Relaxed structures from a DFT study of these cases:
- solid La(C12H19N2)3 (C12H19N2 has SMILES CC(C)N=C(C#CC1CC1)[N-]C(C)C); molecular crystal, hypothetical packing copied from the Ho analogue, an ordered model of a disordered crystal
- gaseous La(C12H19N2)3 (C12H19N2 has SMILES CC(C)N=C(C#CC1CC1)[N-]C(C)C); hypothetical packing copied from the Ho analogue, an ordered model of a disordered crystal

They can include metastable forms, forms that only their symmetry keeps from distorting, and reference structures, such as a clean host or a free molecule. Many lattices were held, and may come from another functional.

The crystal (La(C12H19N2)3), relaxed in rev-vdW-DF2 with the lattice free:
{"group": "P-1", "cell": {"a": 9.725, "b": 13.225, "c": 16.719, "alpha": 101.77, "beta": 102.66, "gamma": 108.45}, "sites": [["C", "2i", 0.017, 0.7949, 0.4839], ["C", "2i", 0.0449, 0.2211, 0.8599], ["C", "2i", 0.064, 0.8674, 0.1691], ["C", "2i", 0.0866, 0.2823, 0.1779], ["C", "2i", 0.1124, 0.2157, 0.5819], ["C", "2i", 0.1308, 0.8036, 0.5376], ["C", "2i", 0.1379, 0.2831, 0.3324], ["C", "2i", 0.14, 0.2853, 0.673], ["C", "2i", 0.1505, 0.5868, 0.1202], ["C", "2i", 0.1649, 0.5686, 0.74], ["C", "2i", 0.1697, 0.3264, 0.8895], ["C", "2i", 0.1734, 0.0389, 0.4194], ["C", "2i", 0.1948, 0.971, 0.2052], ["C", "2i", 0.2003, 0.3374, 0.2687], ["C", "2i", 0.203, 0.9808, 0.0619], ["C", "2i", 0.2069, 0.6559, 0.2122], ["C", "2i", 0.2102, 0.9633, 0.3521], ["C", "2i", 0.2154, 0.5613, 0.4953], ["C", "2i", 0.2418, 0.0796, 0.0252], ["C", "2i", 0.2442, 0.3286, 0.6233], ["C", "2i", 0.2456, 0.9639, 0.7984], ["C", "2i", 0.2467, 0.9545, 0.706], ["C", "2i", 0.2685, 0.896, 0.0265], ["C", "2i", 0.2696, 0.8139, 0.5969], ["C", "2i", 0.272, 0.3728, 0.9822], ["C", "2i", 0.3016, 0.6768, 0.4885], ["C", "2i", 0.3179, 0.5792, 0.7977], ["C", "2i", 0.3206, 0.6301, 0.1695], ["C", "2i", 0.3324, 0.0696, 0.698], ["C", "2i", 0.333, 0.3313, 0.9127], ["C", "2i", 0.3398, 0.6354, 0.8921], ["C", "2i", 0.342, 0.9334, 0.3954], ["C", "2i", 0.3811, 0.5515, 0.1932], ["C", "2i", 0.4219, 0.4795, 0.2132], ["C", "2i", 0.4359, 0.6768, 0.4551], ["C", "2i", 0.4447, 0.3866, 0.2383], ["H", "2i", 0.0231, 0.7088, 0.8244], ["H", "2i", 0.0288, 0.2904, 0.3344], ["H", "2i", 0.0573, 0.323, 0.6817], ["H", "2i", 0.0657, 0.1925, 0.1577], ["H", "2i", 0.0693, 0.5243, 0.7613], ["H", "2i", 0.0734, 0.0562, 0.3905], ["H", "2i", 0.0773, 0.9382, 0.0419], ["H", "2i", 0.0872, 0.4971, 0.1045], ["H", "2i", 0.1081, 0.8856, 0.3195], ["H", "2i", 0.1181, 0.6254, 0.0711], ["H", "2i", 0.1186, 0.1935, 0.3136], ["H", "2i", 0.1223, 0.563, 0.5224], ["H", "2i", 0.1273, 0.9236, 0.6644], ["H", "2i", 0.1312, 0.3202, 0.1313], ["H", "2i", 0.1431, 0.1425, 0.5758], ["H", "2i", 0.1452, 0.5237, 0.6728], ["H", "2i", 0.1502, 0.3881, 0.8584], ["H", "2i", 0.1504, 0.9995, 0.4696], ["H", "2i", 0.1644, 0.6524, 0.7419], ["H", "2i", 0.1666, 0.4976, 0.4321], ["H", "2i", 0.1817, 0.2543, 0.7251], ["H", "2i", 0.1832, 0.6146, 0.2607], ["H", "2i", 0.1862, 0.8816, 0.8051], ["H", "2i", 0.1871, 0.0192, 0.8182], ["H", "2i", 0.1933, 0.0523, 0.9549], ["H", "2i", 0.197, 0.141, 0.0523], ["H", "2i", 0.2119, 0.7414, 0.226], ["H", "2i", 0.2174, 0.4271, 0.2881], ["H", "2i", 0.2188, 0.3217, 0.3977], ["H", "2i", 0.2218, 0.6973, 0.4421], ["H", "2i", 0.2228, 0.8637, 0.956], ["H", "2i", 0.2351, 0.3971, 0.5984], ["H", "2i", 0.2399, 0.8248, 0.0529], ["H", "2i", 0.2457, 0.5893, 0.9137], ["H", "2i", 0.2462, 0.3222, 0.025], ["H", "2i", 0.2707, 0.1194, 0.45], ["H", "2i", 0.2815, 0.1296, 0.7198], ["H", "2i", 0.294, 0.5363, 0.5381], ["H", "2i", 0.3114, 0.4626, 0.0115], ["H", "2i", 0.3149, 0.8935, 0.4448], ["H", "2i", 0.3193, 0.4945, 0.7918], ["H", "2i", 0.3309, 0.0645, 0.6311], ["H", "2i", 0.3423, 0.7211, 0.9004], ["H", "2i", 0.3472, 0.2518, 0.9077], ["H", "2i", 0.3582, 0.3272, 0.641], ["H", "2i", 0.3631, 0.9988, 0.8426], ["H", "2i", 0.3667, 0.1218, 0.0416], ["H", "2i", 0.3674, 0.8762, 0.3483], ["H", "2i", 0.3937, 0.9358, 0.0445], ["H", "2i", 0.3957, 0.6989, 0.1534], ["H", "2i", 0.3977, 0.6118, 0.3931], ["H", "2i", 0.4136, 0.3922, 0.8929], ["H", "2i", 0.4457, 0.0098, 0.4263], ["H", "2i", 0.4478, 0.6405, 0.9339], ["H", "2i", 0.4526, 0.1017, 0.738], ["H", "2i", 0.4801, 0.3405, 0.4991], ["H", "2i", 0.4934, 0.7583, 0.4464], ["La", "2i", 0.4627, 0.1822, 0.2784], ["N", "2i", 0.2532, 0.0199, 0.29], ["N", "2i", 0.2631, 0.0233, 0.1551], ["N", "2i", 0.3176, 0.8772, 0.6792], ["N", "2i", 0.3448, 0.3253, 0.2709], ["N", "2i", 0.3568, 0.7603, 0.572], ["N", "2i", 0.439, 0.6442, 0.7695]]}

A free molecule (36 C, 57 H, 1 La and 6 N atoms), relaxed in rev-vdW-DF2:
100
pbc="F F F"
H 0.272 2.746 4.173
H -0.982 1.631 3.553
H -0.01 2.592 2.415
H 3.209 0.651 3.038
H 2.755 2.15 3.898
H 2.523 2.026 2.131
H -0.681 -3.843 3.105
H -1.548 -3.994 1.553
H -0.465 -5.306 2.101
H -0.248 -3.774 -0.662
H 1.521 -3.556 -0.621
H 0.8 -5.121 -0.142
H -4.249 -1.568 -0.909
H -3.081 -2.452 0.108
H -4.776 -2.289 0.64
H -2.291 -1.388 2.346
H -4.003 -1.264 2.852
H -2.966 0.19 2.837
H -1.423 3.608 -2.528
H -1.61 5.15 -1.638
H -2.847 3.869 -1.485
H 1.056 3.311 0.32
H 0.717 4.788 -0.619
H 0.887 3.221 -1.458
H 4.126 -1.626 -1.332
H 3.867 -1.582 -3.097
H 5.237 -0.689 -2.376
H 3.103 1.97 -0.732
H 4.772 1.372 -0.922
H 3.613 0.466 0.085
H -1.124 -3.383 -3.349
H -2.566 -2.736 -4.186
H -2.343 -2.451 -2.439
H -2.531 0.117 -2.842
H -2.776 -0.207 -4.586
H -1.462 0.879 -4.05
H 1.783 -4.637 7.15
H 0.966 -4.815 5.51
H 3.221 -4.828 4.374
H 4.055 -4.651 6.005
H -4.848 5.507 3.742
H -3.265 5.294 2.826
H -4.464 5.687 0.638
H -6.055 5.904 1.538
H 3.56 1.67 -7.86
H 3.864 1.749 -6.046
H 4.634 -0.656 -6.058
H 4.335 -0.753 -7.872
H 2.849 -2.503 6.411
H -5.856 3.601 2.486
H 1.927 -0.189 -7.525
H 1.047 0.362 4.256
H 1.506 -3.803 1.87
H -4.474 0.188 0.855
H -1.352 3.939 0.53
H 3.383 0.877 -2.958
H -0.536 -1.35 -4.672
C 1.886 -2.463 4.497
C -4.064 3.112 1.416
C 2.043 -0.168 -5.386
C 1.396 -1.915 3.526
C -3.295 2.352 0.856
C 1.596 -0.331 -4.266
N 0.694 0.005 2.209
N 0.406 -2.087 1.321
N -2.493 0.174 0.134
N -1.21 2.013 -0.334
N 1.896 -0.156 -1.865
N -0.085 -1.003 -2.641
C 0.024 2.036 3.367
C 2.471 1.467 3.081
C -0.6 -4.212 2.071
C 0.67 -4.028 -0.104
C -3.949 -1.771 0.129
C -3.191 -0.751 2.312
C -1.768 4.06 -1.583
C 0.503 3.71 -0.546
C 4.185 -0.986 -2.228
C 3.719 1.064 -0.837
C -1.817 -2.53 -3.404
C -2.016 -0.041 -3.805
C 1.828 -4.462 6.075
C 3.165 -4.471 5.402
C -4.352 5.22 2.815
C -5.063 5.453 1.517
C 3.618 1.135 -6.912
C 4.075 -0.292 -6.919
C 2.446 -3.141 5.621
C -4.945 4.03 2.061
C 2.597 0.021 -6.688
C 1.058 0.909 3.291
C 0.568 -3.534 1.341
C -3.585 -0.475 0.854
C -0.997 3.451 -0.404
C 3.283 0.243 -2.051
C -1.058 -1.235 -3.701
C 0.822 -1.321 2.347
C -2.338 1.502 0.199
C 1.128 -0.513 -2.916
La -0.005 -0.17 -0.236

A free molecule (36 C, 57 H, 1 La and 6 N atoms), relaxed in rev-vdW-DF2:
100
pbc="F F F"
H 1.127 -0.677 -4.926
H -0.117 -1.42 -3.879
H 1.581 -1.335 -3.326
H 1.618 2.392 -2.764
H 2.161 1.574 -4.256
H 2.595 0.897 -2.665
H -3.314 -2.051 -1.145
H -2.892 -2.329 0.565
H -4.537 -1.783 0.132
H -2.633 -0.301 2.157
H -2.912 1.342 1.529
H -4.284 0.213 1.722
H 0.671 -4.005 2.218
H -0.761 -3.295 1.428
H -0.33 -4.998 1.116
H -0.687 -2.79 -1.117
H -0.315 -4.518 -1.392
H 0.762 -3.251 -2.048
H 5.383 -0.405 1.587
H 6.489 -0.308 0.183
H 5.527 -1.785 0.463
H 3.572 1.87 -0.829
H 5.329 1.847 -0.543
H 4.201 1.738 0.835
H -0.804 3.069 -1.065
H -1.96 3.396 0.255
H -1.312 4.748 -0.717
H 2.182 4.58 0.734
H 1.137 5.464 -0.417
H 1.67 3.802 -0.785
H -0.984 -1.45 3.259
H -0.752 -1.489 5.025
H 0.664 -1.416 3.939
H 1.461 0.669 5.229
H 0.007 0.614 6.27
H 0.394 2.095 5.349
H -5.589 -1.284 -5.326
H -5.197 -1.488 -3.538
H -5.652 0.965 -3.147
H -6.047 1.186 -4.931
H 5.071 -6.402 -3.071
H 3.539 -6.061 -2.108
H 2.714 -4.53 -3.94
H 4.24 -4.859 -4.915
H -4.979 4.219 5.148
H -4.07 2.629 4.957
H -2.244 3.476 6.484
H -3.14 5.072 6.685
H -3.761 0.402 -5.555
H 5.646 -3.97 -3.054
H -3.027 5.468 4.221
H -0.245 1.089 -3.827
H -3.621 0.39 -0.672
H 1.774 -4.273 -0.016
H 4.536 -0.388 -1.369
H -0.193 4.619 1.523
H -1.455 0.797 4.258
C -3.068 0.204 -3.537
C 3.985 -3.389 -1.83
C -1.867 3.716 3.8
C -2.223 0.211 -2.661
C 3.406 -2.696 -1.013
C -1.049 3.066 3.174
N 0.06 0.4 -1.856
N -1.596 -0.091 -0.341
N 1.499 -2.228 0.409
N 3.078 -0.589 0.155
N 0.448 2.622 1.311
N 0.132 0.972 2.868
C 0.793 -0.8 -3.883
C 1.798 1.41 -3.229
C -3.468 -1.684 -0.118
C -3.223 0.29 1.437
C 0.083 -3.991 1.288
C 0.129 -3.528 -1.193
C 5.514 -0.687 0.529
C 4.368 1.427 -0.21
C -1.063 3.776 -0.259
C 1.348 4.478 0.025
C -0.37 -1.059 4.086
C 0.412 0.995 5.318
C -5.23 -0.827 -4.404
C -5.5 0.628 -4.172
C 4.259 -5.71 -2.848
C 3.769 -4.803 -3.934
C -4.021 3.699 5.156
C -2.937 4.202 6.06
C -4.087 0.178 -4.536
C 4.615 -4.227 -2.799
C -2.831 4.447 4.557
C 0.527 0.563 -3.228
C -3.005 -0.227 0.014
C 0.946 -3.545 0.106
C 4.37 -0.099 -0.309
C 0.109 3.914 0.723
C -0.4 0.469 4.127
C -1.24 0.17 -1.61
C 2.67 -1.844 -0.119
C -0.128 2.227 2.453
La 0.747 0.202 0.568
